HSE06 gives Bi2TeF4 (R-3m) a calculated min. direct gap of 2.31 eV.

r²SCAN+rVV10 gives KGe2SbTe4 (C2/m) a minimum optical vibrational frequency of 40 1/cm and a max. Gamma-point phonon frequency (incl. LO/TO splitting) of 172 1/cm.